* Lu-doped wurtzite GaN with Lu on 8.33% of cation sites, (0001) film at +2% biaxial strain, one quasi-random Ga44Lu4N48 cell: LDA (remark: the same calculation in r2SCAN+rVV10 missed its lab check) optical permittivity perpendicular to c 5.99, optical permittivity along c 6.05
* *SiBr₂CH₃ → *SiBrCH₃ + *Br over W(110): rev-vdW-DF2 (remark: not checked against measurements) reaction energy (each species adsorbed separately) 1.82 eV
* fragmentation of surface-bound SiIN(C(CH₃)(NCH(CH₃)₂))(CH(CH₃)₂) into the adsorbates N,N'-diisopropylacetamidinate and SiI on the nickel/silicon-terminated (111) face of NiSi, iPr-amd: N,N'-diisopropylacetamidinate: r²SCAN+rVV10//rev-vdW-DF2 (remark: the same calculation in rev-vdW-DF2 missed its lab check; the surface itself rearranges; the saddle has no imaginary mode on a rigid slab; the saddle is mainly another motion than the bond's breaking) activation barrier from the adsorbed reactant 0.35 eV
* hexagonal N1 Nb1 [P-6m2], vacancy-assisted Al migration, on N's site, paired with a vacancy of N: RPBE on r²SCAN geometries (remark: the same calculation in r2SCAN missed its lab check; an upper bound) activation energy of diffusion at a fixed vacancy concentration 2.54 eV
* atomic F adsorbed on Si-terminated hexagonal MoSi2(10-11): RPBE//rev-vdW-DF2 (remark: the same calculation in rev-vdW-DF2 missed its lab check on binding energies) harmonic free energy of adsorption at 10 Pa (200 °C) -3.64 eV, harmonic free energy of adsorption at 10 Pa (300 °C) -3.43 eV, harmonic free energy of adsorption at 10 Pa (400 °C) -3.22 eV
* reaction Ir(MeCp)(cod)* → Ir(cyclo[C(CH2)CHCHCHCH])(cod)* + H* on Ir(111) precovered with 0.6 (MeCp) per nm², 1.61 nm² cell, cod: 1,5-cyclooctadiene: harmonic transition-state theory on RPBE//rev-vdW-DF2 (remark: any barrier to entering the layer is left out; may be too fast, as any rise to the separated fragments isn't counted) log10 of the reaction probability per collision from the gas (300 °C, if the layer doesn't block it) -16.5
* amorphous SiOCN with 11% H (modelled as Si40O40N18C10H14), reaction Si-O + H2O → Si-OH + H-O of one molecule with one Si-O bond, at one 1.63 Å bond picked as typical, with the attacked Si bonded to 2 O, 1 N and 1 C, and the leaving O to 2 Si at an angle of 126° to the bond, in the product: r²SCAN+rVV10 (remark: the glass is a bond-switching model; the attacked bond doesn't fully break) distance from the attacked Si to the leaving O 1.93 Å, distance from the attacked Si to the molecule's O 1.69 Å, distance from the molecule's O to the transferred H 1.83 Å, distance from the leaving O to the transferred H 0.99 Å
* isolated neutral Cr–Co atom pair, lowest electronic state found, spin-unrestricted: scalar-relativistic r²SCAN expectation value of S² (1.8 Å apart) 5.08, expectation value of S² (2 Å apart) 5.55
* clean (-111)-oriented monoclinic ZrO₂ surface, F atom (in F5W; bonded to W; 1.3 Å above the adsorbate-free surface's top heavy atom) of reacted WF6 (split into F5W (on O and Zr) and F (on Zr)), coverage 0.75 per nm²: r²SCAN ΔSCF on r²SCAN+rVV10 geometries (remark: not checked against measurements; other products may be lower) core-level F 1s binding-energy shift (relative to F bonded to W in gaseous WF6) -2.86 eV, initial-state part of the F 1s shift (relative to F bonded to W in gaseous WF6) -1.30 eV, final-state (screening) part of the F 1s shift (relative to F bonded to W in gaseous WF6) -1.56 eV
* orthorhombic Hf1 O2 [Pca2₁], migration of the P interstitial, path: the lowest for long-range travel along one line, charge -1: GGA-PBEsol (remark: a rival form or path lies close; not checked against measurements) lowest principal value of the saddle's elastic dipole less the ground state's orientation average (positive if it expands the crystal) -19.5 eV, middle principal value of the saddle's elastic dipole less the ground state's orientation average (positive if it expands the crystal) -1.6 eV, highest principal value of the saddle's elastic dipole less the ground state's orientation average (positive if it expands the crystal) 12.1 eV
* organosilicate glass (SiCOH) with CH3/Si = 2/3 (Si₂₇C₁₈O₄₅H₅₄ model), reaction Si-CH3 + HBr → Si-Br + CH4 of one molecule with one Si-CH3 bond, at one 1.85 Å bond picked for a low product, with the attacked Si bonded to 3 O and 1 C, and the leaving C to 3 H and 1 Si at angles of 111°, 111° and 111° to the bond: r²SCAN on r²SCAN+rVV10 geometries (remark: barely checked against measurements; the glass is a bond-switching model; probably about 0.2 eV too low, to judge by coupled cluster on molecules) transition-state energy (relative to the free gas and the empty glass) 1.78 eV, activation barrier (from the molecule's lowest state beside the bond) 1.61 eV
* HF on fluorinated alpha-Al₂O₃(0001) with 15.3 bridge-bonded F per nm², coverage 0.73 per nm², intact: HSE06-D3//r²SCAN+rVV10 (remark: not checked against measurements) adsorption energy (negative if bound) -0.14 eV